Formula	Space group	Case	Method	Result
gamma TiAl	-	under uniaxial strain of -2% in the [100] direction	PBE	density of states within about 0.2 eV of the Fermi level 0.902 states/eV per atom; mean Fermi velocity 3.723 10⁵ m/s; energy relative to the unstrained cell 3.637 meV/atom; uniaxial stress, positive in tension -3.478 GPa
Cs2InCoF6	Fm-3m, no. 225	-	PBE	density of states within about 0.2 eV of the Fermi level 0.869 states/eV per atom; spin polarisation near the Fermi level -92.25 %; largest spin moment on one atom 2.417 μB
Pt4GeSi3	Pm	-3.6% biaxial strain in the (100) plane, other dimensions held	PBEsol	density of states within about 0.2 eV of the Fermi level 0.234 states/eV per atom; energy relative to the unstrained cell 59.47 meV/atom; mean in-plane stress, positive in tension -18.80 GPa
Sr2Ti2P2OF2	I4/mmm, no. 139	-	PBEsol	density of states within about 0.2 eV of the Fermi level 0.416 states/eV per atom